Relaxed structures from a DFT study of the etch step *InBr2 + HBr(g) → *InBr2-Br + H (on 1 Br), where Br is shared with In (HBr splitting its H-Br bond; once the site has reacted with 2 HBr) on bare bixbyite In2O3(111)

They can include metastable forms, forms that only their symmetry keeps from distorting, and reference structures, such as a clean host or a free molecule. Many lattices were held, and may come from another functional. Learned potentials proposed many of the starting structures, and made any amorphous part.

A slab (2 Br, 2 H, 48 In and 72 O atoms), relaxed in r2SCAN+rVV10 with the first 40 atoms held:
124
Lattice="14.3236 0 0 -7.1618 12.4046 0 0 0 22.5" pbc="T T F"
O -0.072 6.263 6
O 1.769 9.211 6
O -1.705 9.331 6
O 3.417 6.011 6.369
O -3.668 6.436 6.37
O 0.243 12.359 6.369
O 10.505 0.03 6.508
O 8.788 2.981 6.468
O 1.933 3.287 6.508
O 5.347 3.3 6.468
O 7.343 6.12 6.468
O 9.039 9.083 6.508
In -0.003 8.268 6.784
In 6.966 1.944 6.857
In 9.152 5.06 6.857
In 5.36 5.396 6.857
In -1.804 5.543 6.966
In 3.259 8.071 6.965
In -1.463 11.191 6.966
In 10.611 2.016 7.104
In 3.6 2.203 7.105
In 1.517 5.307 7.093
In 7.267 8.181 7.105
In -3.327 8.433 7.094
In 1.802 11.065 7.093
In 0.326 2.225 7.333
In -5.4 11.005 7.333
In 5.066 11.575 7.333
O 1.904 0.682 7.372
O 12.775 1.308 7.37
O 6.798 10.41 7.373
O 5.116 0.781 7.595
O 11.085 4.04 7.595
O 5.277 7.579 7.595
O -0.346 4.232 7.854
O 3.665 9.989 7.854
O -3.326 10.585 7.854
O 1.596 7.308 8.069
O -1.633 7.364 8.07
O 0.03 10.133 8.069
O 7.219 2.211 8.948
O 5.457 5.032 8.941
O 8.788 5.167 8.938
O 10.528 1.828 9.242
O 3.473 2.374 9.24
O 7.487 8.212 9.24
O 1.934 4.856 9.366
O -3.922 8.298 9.367
O 1.989 11.651 9.366
O 0.274 1.972 9.502
O -5.601 11.134 9.49
O 5.274 11.679 9.497
In 10.529 3.992 9.739
In 5.611 7.105 9.736
In 2.048 0.826 9.824
In 5.361 1.276 9.782
In 6.85 10.221 9.825
In 12.553 1.331 9.909
In 7.15 4.145 9.952
In 0 4.155 9.997
In -3.558 10.327 10.001
In 3.552 10.317 9.996
In 1.745 6.911 10.139
In -2.046 7.443 10.131
In 0.306 10.468 10.143
In 8.704 1.161 10.159
In 3.795 4.271 10.188
In 8.97 6.975 10.183
O -0.326 6.258 10.513
O 1.91 8.996 10.523
O -1.575 9.546 10.504
O -1.936 3.365 10.646
O 5.187 9.014 10.567
O -3.26 12.375 10.603
O 10.819 5.852 10.692
O 3.851 6.425 10.702
O 6.852 0.115 10.766
O 5.521 3.116 10.997
O 8.86 3.287 10.974
O 7.097 6.071 10.994
O 1.625 0.919 11.88
O 7.043 10.573 11.922
O 12.542 0.929 12.055
O 0.363 4.063 12.142
O -3.836 10.08 12.138
O 3.562 10.636 12.159
O 9.118 0.873 12.259
O 3.257 4.189 12.359
O 1.637 6.876 12.402
O -2.024 7.545 12.41
O 9.164 7.478 12.36
O 0.399 10.338 12.395
In -0.32 6.141 12.717
In 2.011 9.05 12.745
In -1.699 9.615 12.697
In -1.455 3.004 12.823
In 10.714 6.062 12.818
In 3.713 6.224 12.833
In 5.329 9.465 12.765
In -3.791 12.215 12.881
In 7.167 0.032 12.957
In 1.812 2.732 13.009
In 8.814 2.928 13.045
In 8.62 9.489 12.99
In 0.04 0.031 13.1
In 10.873 0.093 13.134
In 5.15 3.18 13.099
In 7.346 6.321 13.097
O 6.94 2.124 13.521
O -1.952 4.964 13.461
O 8.974 4.967 13.535
O 5.542 5.268 13.501
O 3.801 8.198 13.49
O -1.844 11.564 13.465
O 3.644 1.808 13.632
O 6.911 8.323 13.611
O 10.854 2.368 13.82
O 0.043 1.988 13.968
O -5.489 11.356 13.961
O 5.435 11.412 14.113
H 10.938 2.617 14.751
Br -0.011 8.165 14.777
H 5.447 11.297 15.071
Br 1.981 11.858 15.093

A slab (2 Br, 2 H, 48 In and 72 O atoms), relaxed in r2SCAN+rVV10 with the first 40 atoms held:
124
Lattice="14.3236 0 0 -7.1618 12.4046 0 0 0 22.5" pbc="T T F"
O -0.072 6.263 6
O 1.769 9.211 6
O -1.705 9.331 6
O 3.417 6.011 6.369
O -3.668 6.436 6.37
O 0.243 12.359 6.369
O 10.505 0.03 6.508
O 8.788 2.981 6.468
O 1.933 3.287 6.508
O 5.347 3.3 6.468
O 7.343 6.12 6.468
O 9.039 9.083 6.508
In -0.003 8.268 6.784
In 6.966 1.944 6.857
In 9.152 5.06 6.857
In 5.36 5.396 6.857
In -1.804 5.543 6.966
In 3.259 8.071 6.965
In -1.463 11.191 6.966
In 10.611 2.016 7.104
In 3.6 2.203 7.105
In 1.517 5.307 7.093
In 7.267 8.181 7.105
In -3.327 8.433 7.094
In 1.802 11.065 7.093
In 0.326 2.225 7.333
In -5.4 11.005 7.333
In 5.066 11.575 7.333
O 1.904 0.682 7.372
O 12.775 1.308 7.37
O 6.798 10.41 7.373
O 5.116 0.781 7.595
O 11.085 4.04 7.595
O 5.277 7.579 7.595
O -0.346 4.232 7.854
O 3.665 9.989 7.854
O -3.326 10.585 7.854
O 1.596 7.308 8.069
O -1.633 7.364 8.07
O 0.03 10.133 8.069
O 7.212 2.196 8.956
O 5.449 5.048 8.952
O 8.801 5.162 8.955
O 3.472 2.387 9.241
O 7.487 8.194 9.233
O 10.525 1.809 9.259
O 1.928 4.88 9.397
O -3.938 8.275 9.355
O 1.971 11.649 9.367
O 0.293 1.977 9.492
O -5.604 11.153 9.473
O 5.293 11.687 9.485
In 5.6 7.112 9.749
In 2.05 0.836 9.817
In 5.364 1.275 9.786
In 10.51 3.972 9.763
In 6.851 10.201 9.782
In 12.566 1.333 9.912
In 0.011 4.141 9.982
In 7.148 4.133 9.96
In -3.599 10.324 9.969
In 3.567 10.375 10.016
In 1.754 6.959 10.147
In -2.058 7.424 10.123
In 0.293 10.445 10.134
In 8.703 1.134 10.232
In 3.798 4.289 10.191
In 8.968 6.965 10.203
O -1.627 9.516 10.428
O -0.296 6.268 10.521
O -1.918 3.391 10.582
O 1.952 9.015 10.558
O 5.177 9.023 10.552
O -3.28 12.385 10.609
O 10.855 5.851 10.735
O 3.811 6.452 10.727
O 6.822 0.081 10.769
O 5.5 3.126 11.004
O 8.824 3.243 10.975
O 7.089 6.072 11.002
O 7.136 10.497 11.844
O 1.611 0.969 11.897
O 12.739 0.933 12.038
O -3.861 10.1 12.095
O 0.317 3.97 12.166
O 3.634 10.765 12.164
O 9.051 0.706 12.349
O 9.214 7.487 12.35
O 0.275 10.212 12.332
O 3.246 4.252 12.354
O 1.55 6.997 12.644
O -1.936 7.583 12.566
In -1.788 9.661 12.586
In -0.31 6.094 12.668
In 5.371 9.474 12.745
In -1.599 3.038 12.787
In 2.094 9.243 12.783
In 10.719 6.054 12.872
In 3.688 6.271 12.865
In -3.789 12.244 12.87
In 1.873 2.775 12.956
In 8.639 9.462 13
In -7.101 12.345 13.005
In -0.006 12.379 12.981
In 8.858 2.911 13.077
In 5.194 3.206 13.115
In 7.344 6.314 13.112
In 10.962 0.251 13.279
O 10.835 2.45 13.315
O 6.952 2.119 13.523
O -1.896 5.028 13.508
O 8.952 4.998 13.524
O 5.516 5.29 13.511
O 3.834 8.235 13.457
O -1.876 11.562 13.475
O 3.652 1.848 13.625
O 6.939 8.304 13.609
O -5.459 11.368 13.935
O 5.624 11.242 14.008
O 0.094 1.993 14.069
H -0.102 1.929 15.016
Br 1.658 10.945 14.952
H 5.538 11.31 14.972
Br 11.577 0.873 15.849

A slab (3 Br, 3 H, 48 In and 72 O atoms), relaxed in r2SCAN+rVV10 with the first 40 atoms held:
126
Lattice="14.3236 0 0 -7.1618 12.4046 0 0 0 22.5" pbc="T T F"
O -0.072 6.263 6
O 1.769 9.211 6
O -1.705 9.331 6
O 3.417 6.011 6.369
O -3.668 6.436 6.37
O 0.243 12.359 6.369
O 10.505 0.03 6.508
O 8.788 2.981 6.468
O 1.933 3.287 6.508
O 5.347 3.3 6.468
O 7.343 6.12 6.468
O 9.039 9.083 6.508
In -0.003 8.268 6.784
In 6.966 1.944 6.857
In 9.152 5.06 6.857
In 5.36 5.396 6.857
In -1.804 5.543 6.966
In 3.259 8.071 6.965
In -1.463 11.191 6.966
In 10.611 2.016 7.104
In 3.6 2.203 7.105
In 1.517 5.307 7.093
In 7.267 8.181 7.105
In -3.327 8.433 7.094
In 1.802 11.065 7.093
In 0.326 2.225 7.333
In -5.4 11.005 7.333
In 5.066 11.575 7.333
O 1.904 0.682 7.372
O 12.775 1.308 7.37
O 6.798 10.41 7.373
O 5.116 0.781 7.595
O 11.085 4.04 7.595
O 5.277 7.579 7.595
O -0.346 4.232 7.854
O 3.665 9.989 7.854
O -3.326 10.585 7.854
O 1.596 7.308 8.069
O -1.633 7.364 8.07
O 0.03 10.133 8.069
O 7.223 2.206 8.948
O 5.467 5.033 8.936
O 8.786 5.168 8.935
O 10.531 1.825 9.244
O 3.471 2.372 9.242
O 7.489 8.209 9.234
O 1.931 4.854 9.375
O -3.925 8.296 9.362
O 1.985 11.65 9.359
O 0.276 1.977 9.5
O -5.604 11.14 9.489
O 5.278 11.685 9.5
In 10.517 3.991 9.734
In 5.614 7.11 9.735
In 2.041 0.827 9.825
In 5.363 1.27 9.786
In 6.845 10.211 9.808
In 12.557 1.334 9.902
In 7.157 4.14 9.953
In 0.001 4.154 9.999
In -3.563 10.325 10.001
In 3.55 10.326 10.003
In 1.746 6.915 10.141
In -2.049 7.439 10.132
In 0.301 10.465 10.141
In 8.705 1.153 10.17
In 3.81 4.28 10.166
In 8.97 6.974 10.183
O -0.325 6.243 10.53
O 1.914 8.997 10.525
O -1.586 9.545 10.494
O -1.941 3.372 10.63
O 5.182 9.016 10.565
O -3.282 12.385 10.619
O 10.819 5.848 10.692
O 3.853 6.431 10.689
O 6.845 0.108 10.77
O 5.524 3.116 10.988
O 8.862 3.283 10.977
O 7.096 6.071 10.991
O 1.577 0.953 11.894
O 7.062 10.535 11.893
O 12.615 0.963 12.071
O -3.836 10.083 12.139
O 0.341 3.995 12.175
O 3.574 10.662 12.158
O 9.128 0.855 12.253
O 3.285 4.213 12.329
O 9.168 7.484 12.348
O 1.644 6.868 12.399
O -2.033 7.55 12.401
O 0.381 10.314 12.375
In -0.317 6.164 12.737
In 2.016 9.071 12.75
In -1.701 9.615 12.693
In -1.536 3.034 12.793
In 10.708 6.068 12.821
In 3.725 6.241 12.823
In 5.328 9.465 12.776
In 1.882 2.765 12.943
In -3.782 12.212 12.883
In 7.189 0.016 12.973
In 8.627 9.476 12.994
In -7.137 12.372 13.042
In 8.821 2.927 13.056
In 5.182 3.191 13.092
In 7.348 6.323 13.096
In 10.891 0.114 13.192
O 6.947 2.123 13.515
O -1.941 4.984 13.451
O 8.968 4.979 13.515
O 5.541 5.276 13.497
O 3.794 8.206 13.487
O -1.842 11.565 13.46
O 3.654 1.82 13.607
O 6.914 8.319 13.607
O 10.836 2.385 13.735
O -5.493 11.371 13.938
O 0.097 1.997 14.029
O 5.46 11.375 14.064
H 11.059 2.376 14.704
Br -0.023 8.138 14.77
H -0.226 1.918 14.964
H 5.469 11.516 15.03
Br 1.881 11.77 15.029
Br 12.342 1.355 16.214

A slab (2 Br, 2 H, 48 In and 72 O atoms), relaxed in r2SCAN+rVV10 with the first 40 atoms held:
124
Lattice="14.3236 0 0 -7.1618 12.4046 0 0 0 25" pbc="T T F"
O -0.072 6.263 6
O 1.769 9.211 6
O -1.705 9.331 6
O 3.417 6.011 6.369
O -3.668 6.436 6.37
O 0.243 12.359 6.369
O 10.505 0.03 6.508
O 8.788 2.981 6.468
O 1.933 3.287 6.508
O 5.347 3.3 6.468
O 7.343 6.12 6.468
O 9.039 9.083 6.508
In -0.003 8.268 6.784
In 6.966 1.944 6.857
In 9.152 5.06 6.857
In 5.36 5.396 6.857
In -1.804 5.543 6.966
In 3.259 8.071 6.965
In -1.463 11.191 6.966
In 10.611 2.016 7.104
In 3.6 2.203 7.105
In 1.517 5.307 7.093
In 7.267 8.181 7.105
In -3.327 8.433 7.094
In 1.802 11.065 7.093
In 0.326 2.225 7.333
In -5.4 11.005 7.333
In 5.066 11.575 7.333
O 1.904 0.682 7.372
O 12.775 1.308 7.37
O 6.798 10.41 7.373
O 5.116 0.781 7.595
O 11.085 4.04 7.595
O 5.277 7.579 7.595
O -0.346 4.232 7.854
O 3.665 9.989 7.854
O -3.326 10.585 7.854
O 1.596 7.308 8.069
O -1.633 7.364 8.07
O 0.03 10.133 8.069
O 7.213 2.196 8.956
O 5.45 5.047 8.952
O 8.802 5.162 8.955
O 3.472 2.388 9.24
O 7.488 8.194 9.232
O 10.525 1.809 9.258
O 1.928 4.879 9.395
O -3.938 8.276 9.354
O 1.973 11.65 9.367
O 0.293 1.976 9.491
O -5.603 11.153 9.473
O 5.294 11.687 9.485
In 5.601 7.112 9.747
In 2.05 0.836 9.816
In 5.364 1.276 9.786
In 10.51 3.973 9.762
In 6.851 10.201 9.782
In 12.566 1.333 9.91
In 0.011 4.14 9.98
In 7.149 4.133 9.96
In -3.597 10.325 9.968
In 3.567 10.375 10.017
In 1.753 6.959 10.144
In -2.058 7.425 10.122
In 0.294 10.447 10.133
In 8.703 1.134 10.233
In 3.798 4.29 10.191
In 8.969 6.965 10.204
O -1.626 9.516 10.426
O -0.297 6.268 10.518
O -1.918 3.391 10.581
O 1.952 9.016 10.558
O 5.178 9.023 10.552
O -3.279 12.386 10.609
O 10.856 5.852 10.735
O 3.811 6.452 10.724
O 6.823 0.082 10.769
O 5.5 3.127 11.003
O 8.825 3.243 10.975
O 7.09 6.072 11
O 7.137 10.497 11.843
O 1.612 0.971 11.896
O 12.739 0.932 12.037
O -3.86 10.1 12.094
O 0.317 3.97 12.164
O 3.634 10.764 12.165
O 9.215 7.488 12.35
O 0.276 10.213 12.331
O 9.052 0.706 12.35
O 3.245 4.253 12.353
O 1.55 6.997 12.637
O -1.935 7.584 12.568
In -1.787 9.662 12.585
In -0.31 6.094 12.665
In 5.372 9.473 12.745
In -1.599 3.038 12.784
In 2.094 9.243 12.782
In 10.719 6.055 12.872
In 3.688 6.272 12.861
In -3.788 12.246 12.868
In 1.873 2.775 12.957
In 8.64 9.463 12.998
In -7.101 12.345 13.002
In -0.005 12.38 12.982
In 8.861 2.911 13.077
In 5.195 3.207 13.113
In 7.345 6.314 13.111
In 10.963 0.25 13.281
O 10.837 2.449 13.318
O 6.952 2.12 13.52
O -1.895 5.028 13.505
O 8.953 4.999 13.522
O 5.517 5.291 13.507
O 3.833 8.234 13.457
O -1.875 11.563 13.475
O 3.653 1.849 13.625
O 6.94 8.304 13.608
O -5.458 11.368 13.933
O 5.626 11.242 14.006
O 0.093 1.993 14.068
H -0.102 1.929 15.016
Br 1.655 10.941 14.953
H 5.54 11.31 14.971
Br 11.575 0.867 15.852

A slab (3 Br, 3 H, 48 In and 72 O atoms), relaxed in r2SCAN+rVV10 with the first 40 atoms held:
126
Lattice="14.3236 0 0 -7.1618 12.4046 0 0 0 25" pbc="T T F"
O -0.072 6.263 6
O 1.769 9.211 6
O -1.705 9.331 6
O 3.417 6.011 6.369
O -3.668 6.436 6.37
O 0.243 12.359 6.369
O 10.505 0.03 6.508
O 8.788 2.981 6.468
O 1.933 3.287 6.508
O 5.347 3.3 6.468
O 7.343 6.12 6.468
O 9.039 9.083 6.508
In -0.003 8.268 6.784
In 6.966 1.944 6.857
In 9.152 5.06 6.857
In 5.36 5.396 6.857
In -1.804 5.543 6.966
In 3.259 8.071 6.965
In -1.463 11.191 6.966
In 10.611 2.016 7.104
In 3.6 2.203 7.105
In 1.517 5.307 7.093
In 7.267 8.181 7.105
In -3.327 8.433 7.094
In 1.802 11.065 7.093
In 0.326 2.225 7.333
In -5.4 11.005 7.333
In 5.066 11.575 7.333
O 1.904 0.682 7.372
O 12.775 1.308 7.37
O 6.798 10.41 7.373
O 5.116 0.781 7.595
O 11.085 4.04 7.595
O 5.277 7.579 7.595
O -0.346 4.232 7.854
O 3.665 9.989 7.854
O -3.326 10.585 7.854
O 1.596 7.308 8.069
O -1.633 7.364 8.07
O 0.03 10.133 8.069
O 7.215 2.22 8.946
O 5.469 5.034 8.941
O 8.783 5.17 8.937
O 10.534 1.818 9.24
O 3.469 2.379 9.239
O 7.489 8.208 9.232
O 1.983 11.65 9.348
O 1.925 4.855 9.39
O -3.926 8.3 9.364
O 0.289 1.983 9.495
O -5.604 11.141 9.49
O 5.281 11.684 9.493
In 10.51 3.99 9.738
In 5.614 7.108 9.734
In 2.045 0.828 9.814
In 5.354 1.281 9.779
In 6.844 10.209 9.794
In 12.57 1.34 9.884
In 7.159 4.141 9.978
In -0.007 4.152 10.01
In -3.56 10.329 10.002
In 3.55 10.339 10.003
In 1.743 6.92 10.144
In -2.05 7.44 10.134
In 0.302 10.469 10.137
In 8.694 1.159 10.151
In 3.811 4.285 10.171
In 8.971 6.973 10.181
O -0.324 6.243 10.539
O 1.918 9.003 10.534
O -1.584 9.546 10.492
O -1.945 3.377 10.614
O 5.179 9.019 10.558
O -3.287 12.389 10.617
O 6.821 0.099 10.735
O 10.819 5.853 10.696
O 3.849 6.44 10.69
O 5.514 3.118 10.997
O 8.867 3.277 10.98
O 7.094 6.08 10.997
O 1.6 0.96 11.892
O 7.074 10.52 11.884
O 12.714 0.939 12.022
O -3.833 10.096 12.145
O 9.078 0.79 12.207
O 0.293 3.963 12.205
O 3.598 10.692 12.163
O 3.282 4.225 12.331
O 9.165 7.496 12.345
O 1.637 6.875 12.415
O -2.029 7.564 12.403
O 0.384 10.33 12.38
In -0.323 6.167 12.742
In -1.695 9.627 12.691
In -1.635 3.039 12.807
In 10.707 6.081 12.827
In 3.725 6.252 12.822
In 2.016 9.088 12.753
In 5.331 9.476 12.753
In 7.172 0.047 12.932
In 1.877 2.778 12.923
In -3.775 12.227 12.881
In 8.633 9.476 12.99
In -7.114 12.366 12.998
In 10.901 0.195 13.115
In 8.95 2.898 13.078
In 5.21 3.194 13.111
In 7.355 6.323 13.102
O 7.003 2.153 13.485
O -1.94 5.021 13.481
O 8.98 4.987 13.509
O 5.538 5.291 13.497
O 3.796 8.224 13.484
O -1.837 11.581 13.451
O 3.648 1.84 13.616
O 10.899 2.287 13.645
O 6.909 8.33 13.619
O -5.497 11.377 13.942
O 0.093 1.971 14.096
O 5.467 11.443 14.088
Br -0.024 8.176 14.784
H 5.486 11.312 15.044
H 0.076 1.945 15.061
Br 1.941 11.782 15.059
H 7.109 0.534 16.239
Br 5.823 0.985 16.682

A slab (3 Br, 3 H, 48 In and 72 O atoms), relaxed in r2SCAN+rVV10 with the first 40 atoms held:
126
Lattice="14.3236 0 0 -7.1618 12.4046 0 0 0 25" pbc="T T F"
O -0.072 6.263 6
O 1.769 9.211 6
O -1.705 9.331 6
O 3.417 6.011 6.369
O -3.668 6.436 6.37
O 0.243 12.359 6.369
O 10.505 0.03 6.508
O 8.788 2.981 6.468
O 1.933 3.287 6.508
O 5.347 3.3 6.468
O 7.343 6.12 6.468
O 9.039 9.083 6.508
In -0.003 8.268 6.784
In 6.966 1.944 6.857
In 9.152 5.06 6.857
In 5.36 5.396 6.857
In -1.804 5.543 6.966
In 3.259 8.071 6.965
In -1.463 11.191 6.966
In 10.611 2.016 7.104
In 3.6 2.203 7.105
In 1.517 5.307 7.093
In 7.267 8.181 7.105
In -3.327 8.433 7.094
In 1.802 11.065 7.093
In 0.326 2.225 7.333
In -5.4 11.005 7.333
In 5.066 11.575 7.333
O 1.904 0.682 7.372
O 12.775 1.308 7.37
O 6.798 10.41 7.373
O 5.116 0.781 7.595
O 11.085 4.04 7.595
O 5.277 7.579 7.595
O -0.346 4.232 7.854
O 3.665 9.989 7.854
O -3.326 10.585 7.854
O 1.596 7.308 8.069
O -1.633 7.364 8.07
O 0.03 10.133 8.069
O 7.216 2.217 8.946
O 5.469 5.034 8.941
O 8.784 5.168 8.938
O 10.532 1.817 9.24
O 3.469 2.379 9.239
O 7.49 8.206 9.232
O 1.923 4.855 9.389
O -3.925 8.299 9.364
O 1.982 11.65 9.35
O 0.29 1.983 9.494
O -5.603 11.141 9.489
O 5.281 11.683 9.491
In 10.51 3.988 9.739
In 5.614 7.109 9.735
In 2.044 0.828 9.815
In 5.352 1.281 9.773
In 6.844 10.208 9.795
In 12.57 1.34 9.882
In 7.161 4.14 9.973
In -0.007 4.151 10.01
In -3.56 10.327 10.001
In 3.551 10.336 10.002
In 1.741 6.92 10.145
In -2.049 7.439 10.135
In 0.302 10.468 10.138
In 8.695 1.157 10.156
In 3.809 4.287 10.167
In 8.972 6.973 10.182
O -0.324 6.241 10.54
O 1.914 9.004 10.536
O -1.582 9.546 10.494
O -1.945 3.377 10.613
O 5.181 9.018 10.561
O -3.286 12.389 10.616
O 6.817 0.099 10.733
O 10.819 5.851 10.696
O 3.848 6.44 10.689
O 5.516 3.117 10.991
O 8.866 3.27 10.983
O 7.095 6.076 10.995
O 1.6 0.961 11.893
O 7.083 10.517 11.88
O 12.714 0.942 12.014
O -3.828 10.094 12.143
O 9.066 0.784 12.223
O 0.293 3.962 12.207
O 3.594 10.69 12.154
O 3.279 4.225 12.328
O 9.168 7.492 12.345
O 1.637 6.876 12.413
O -2.03 7.563 12.403
O 0.381 10.336 12.388
In -0.323 6.164 12.744
In -1.695 9.625 12.693
In -1.636 3.034 12.808
In 10.706 6.077 12.827
In 3.723 6.256 12.821
In 2.019 9.094 12.755
In 5.333 9.482 12.764
In 7.152 0.055 12.923
In 1.875 2.777 12.928
In -3.778 12.227 12.875
In 8.636 9.474 12.99
In -7.115 12.362 13
In 10.909 0.188 13.112
In 8.945 2.892 13.084
In 5.203 3.201 13.096
In 7.354 6.321 13.1
O 6.989 2.152 13.5
O -1.942 5.015 13.478
O 8.976 4.982 13.507
O 5.534 5.291 13.501
O 3.796 8.227 13.488
O -1.843 11.582 13.464
O 3.652 1.84 13.616
O 10.896 2.278 13.646
O 6.912 8.326 13.612
O -5.488 11.376 13.94
O 0.089 1.965 14.096
O 5.476 11.432 14.06
Br -0.026 8.161 14.783
H 5.502 11.358 15.031
H 0.052 1.925 15.06
Br 1.971 11.724 15.058
H 3.637 11.849 16.627
Br 4.91 11.802 17.329

A slab (3 Br, 3 H, 48 In and 72 O atoms), relaxed in r2SCAN+rVV10 with the first 40 atoms held:
126
Lattice="14.3236 0 0 -7.1618 12.4046 0 0 0 25" pbc="T T F"
O -0.072 6.263 6
O 1.769 9.211 6
O -1.705 9.331 6
O 3.417 6.011 6.369
O -3.668 6.436 6.37
O 0.243 12.359 6.369
O 10.505 0.03 6.508
O 8.788 2.981 6.468
O 1.933 3.287 6.508
O 5.347 3.3 6.468
O 7.343 6.12 6.468
O 9.039 9.083 6.508
In -0.003 8.268 6.784
In 6.966 1.944 6.857
In 9.152 5.06 6.857
In 5.36 5.396 6.857
In -1.804 5.543 6.966
In 3.259 8.071 6.965
In -1.463 11.191 6.966
In 10.611 2.016 7.104
In 3.6 2.203 7.105
In 1.517 5.307 7.093
In 7.267 8.181 7.105
In -3.327 8.433 7.094
In 1.802 11.065 7.093
In 0.326 2.225 7.333
In -5.4 11.005 7.333
In 5.066 11.575 7.333
O 1.904 0.682 7.372
O 12.775 1.308 7.37
O 6.798 10.41 7.373
O 5.116 0.781 7.595
O 11.085 4.04 7.595
O 5.277 7.579 7.595
O -0.346 4.232 7.854
O 3.665 9.989 7.854
O -3.326 10.585 7.854
O 1.596 7.308 8.069
O -1.633 7.364 8.07
O 0.03 10.133 8.069
O 7.217 2.218 8.946
O 5.47 5.034 8.941
O 8.785 5.169 8.938
O 10.533 1.817 9.241
O 3.469 2.379 9.239
O 7.49 8.206 9.232
O 1.923 4.855 9.388
O -3.925 8.299 9.365
O 1.982 11.65 9.35
O 0.289 1.983 9.494
O -5.603 11.142 9.489
O 5.282 11.684 9.492
In 10.511 3.988 9.74
In 5.615 7.111 9.736
In 2.044 0.828 9.813
In 5.354 1.281 9.774
In 6.845 10.208 9.795
In 12.57 1.339 9.884
In 7.162 4.141 9.973
In -0.007 4.152 10.01
In -3.56 10.328 10.001
In 3.552 10.337 10.003
In 1.742 6.92 10.145
In -2.05 7.439 10.135
In 0.302 10.468 10.137
In 8.695 1.158 10.156
In 3.81 4.287 10.166
In 8.972 6.973 10.184
O -0.325 6.241 10.54
O 1.915 9.004 10.535
O -1.583 9.546 10.493
O -1.945 3.377 10.613
O 5.181 9.02 10.562
O -3.285 12.389 10.615
O 6.818 0.099 10.733
O 10.819 5.852 10.698
O 3.849 6.44 10.688
O 5.517 3.118 10.99
O 8.866 3.271 10.984
O 7.095 6.078 10.997
O 1.602 0.962 11.892
O 7.085 10.518 11.88
O 12.715 0.941 12.018
O -3.828 10.095 12.143
O 9.067 0.785 12.223
O 0.294 3.962 12.205
O 3.593 10.694 12.156
O 3.282 4.226 12.327
O 9.169 7.494 12.347
O 1.638 6.875 12.411
O -2.028 7.565 12.408
O 0.38 10.333 12.385
In -0.322 6.166 12.744
In -1.695 9.627 12.692
In -1.635 3.036 12.806
In 10.707 6.078 12.829
In 3.725 6.257 12.82
In 2.018 9.093 12.753
In 5.334 9.486 12.765
In 7.157 0.051 12.925
In 1.877 2.779 12.925
In -3.776 12.228 12.875
In 8.637 9.475 12.992
In -7.112 12.363 13
In 10.908 0.19 13.119
In 8.944 2.894 13.084
In 5.206 3.201 13.096
In 7.354 6.324 13.102
O 6.99 2.15 13.502
O -1.94 5.017 13.48
O 8.976 4.984 13.51
O 5.536 5.291 13.502
O 3.797 8.228 13.482
O -1.841 11.583 13.465
O 3.653 1.841 13.616
O 10.896 2.283 13.642
O 6.913 8.33 13.617
O -5.486 11.378 13.941
O 0.093 1.969 14.096
O 5.48 11.442 14.064
Br -0.008 8.163 14.786
H 5.496 11.249 15.019
H 0.064 1.929 15.06
Br 1.966 11.749 15.066
H 3.521 10.685 16.43
Br 4.732 10.184 17.046

A slab (2 Br, 2 H, 48 In and 72 O atoms), relaxed in r2SCAN+rVV10 with the first 40 atoms held:
124
Lattice="14.3236 0 0 -7.1618 12.4046 0 0 0 25" pbc="T T F"
O -0.072 6.263 6
O 1.769 9.211 6
O -1.705 9.331 6
O 3.417 6.011 6.369
O -3.668 6.436 6.37
O 0.243 12.359 6.369
O 10.505 0.03 6.508
O 8.788 2.981 6.468
O 1.933 3.287 6.508
O 5.347 3.3 6.468
O 7.343 6.12 6.468
O 9.039 9.083 6.508
In -0.003 8.268 6.784
In 6.966 1.944 6.857
In 9.152 5.06 6.857
In 5.36 5.396 6.857
In -1.804 5.543 6.966
In 3.259 8.071 6.965
In -1.463 11.191 6.966
In 10.611 2.016 7.104
In 3.6 2.203 7.105
In 1.517 5.307 7.093
In 7.267 8.181 7.105
In -3.327 8.433 7.094
In 1.802 11.065 7.093
In 0.326 2.225 7.333
In -5.4 11.005 7.333
In 5.066 11.575 7.333
O 1.904 0.682 7.372
O 12.775 1.308 7.37
O 6.798 10.41 7.373
O 5.116 0.781 7.595
O 11.085 4.04 7.595
O 5.277 7.579 7.595
O -0.346 4.232 7.854
O 3.665 9.989 7.854
O -3.326 10.585 7.854
O 1.596 7.308 8.069
O -1.633 7.364 8.07
O 0.03 10.133 8.069
O 7.215 2.217 8.945
O 5.469 5.034 8.94
O 8.784 5.17 8.937
O 10.533 1.817 9.24
O 3.47 2.378 9.239
O 7.49 8.207 9.232
O 1.982 11.65 9.347
O 1.923 4.856 9.389
O -3.925 8.299 9.364
O 0.288 1.982 9.496
O -5.604 11.142 9.489
O 5.282 11.684 9.492
In 10.51 3.988 9.739
In 5.614 7.109 9.733
In 2.045 0.828 9.813
In 5.356 1.277 9.778
In 6.845 10.209 9.793
In 12.568 1.338 9.888
In 7.161 4.141 9.972
In -0.008 4.152 10.011
In -3.56 10.328 10
In 3.55 10.338 10.001
In 1.742 6.922 10.145
In -2.049 7.439 10.135
In 0.301 10.469 10.138
In 8.692 1.158 10.153
In 3.81 4.286 10.165
In 8.972 6.973 10.181
O -0.324 6.242 10.541
O 1.918 9.006 10.536
O -1.585 9.546 10.492
O -1.946 3.375 10.615
O 5.182 9.018 10.557
O -3.286 12.388 10.615
O 6.82 0.098 10.743
O 10.819 5.852 10.696
O 3.849 6.44 10.688
O 5.516 3.118 10.99
O 8.865 3.277 10.981
O 7.094 6.078 10.995
O 1.603 0.959 11.892
O 7.079 10.52 11.883
O 12.713 0.937 12.028
O -3.83 10.097 12.144
O 9.075 0.794 12.21
O 0.293 3.961 12.206
O 3.604 10.693 12.155
O 3.283 4.224 12.326
O 9.166 7.495 12.345
O 1.639 6.878 12.413
O -2.031 7.565 12.404
O 0.378 10.322 12.381
In -0.322 6.168 12.745
In -1.696 9.626 12.691
In -1.637 3.037 12.808
In 10.706 6.078 12.827
In 3.723 6.253 12.819
In 2.022 9.099 12.758
In 5.333 9.477 12.752
In 7.181 0.04 12.95
In 1.878 2.777 12.92
In -3.772 12.227 12.876
In 8.636 9.475 12.99
In -7.112 12.364 13
In 10.896 0.189 13.127
In 8.945 2.894 13.081
In 5.21 3.197 13.095
In 7.354 6.321 13.099
O 6.994 2.151 13.503
O -1.941 5.018 13.48
O 8.977 4.985 13.51
O 5.535 5.29 13.502
O 3.8 8.225 13.483
O -1.837 11.581 13.465
O 3.653 1.84 13.616
O 10.897 2.286 13.648
O 6.911 8.329 13.616
O -5.491 11.377 13.945
O 0.1 1.969 14.098
O 5.477 11.434 14.088
Br -0.024 8.15 14.79
H 5.494 11.296 15.043
Br 1.963 11.728 15.026
H 0.086 1.942 15.062
